Q: What does DFT-r2SCAN give for substitutional S on the As sublattice at an anti-phase boundary on (110) in AlAs (aluminium arsenide) in F-43m, #216 (after a lateral shift from the ideal structure, charge state +1) (remark: not checked against measurements; the reference site may not be converged)?
A: The segregation energy (on the site nearest the fault plane, negative if bound) is 0.558 eV and the segregation energy (on the lowest site near the fault, negative if bound) is -0.114 eV.

Task: estimate the optB88-vdW//rev-vdW-DF2 result for BCl* → B* + Cl* on Co(0001) (remark: not checked against measurements).
Answer: reaction energy (each species adsorbed separately) 0.25 eV

Q: What does DFT-r2SCAN give for Pt replacing Si in 4H-carborundum in P6<sub>3</sub>mc, #186 (substitutional site 2b, coordination number 4 with C ligands, mean bond length at the site 1.89 Å)?
A: The distance from the Pt atom to its nearest neighbour, C (charge -2) is 2.10 Å and the displacement of the Pt atom from the lattice site (charge -2) is 0.03 Å.

Q: What does r²SCAN+rVV10 give for o-ZrO<sub>2</sub> (Pca2₁, polar) ((101) film with ε<sub>xx</sub> = ε<sub>yy</sub> = +2% in the film plane, monodomain, index 1 for the long axis, index 3 for the polarization direction relative to fluorite) (remark: not checked against measurements)?
A: The piezoelectric constant e33 is -1.70 C/m², the piezoelectric constant e31 is -2.48 C/m², the piezoelectric constant e32 is -1.92 C/m², the piezoelectric constant e15 is -0.32 C/m² and the piezoelectric constant e24 is 0.79 C/m².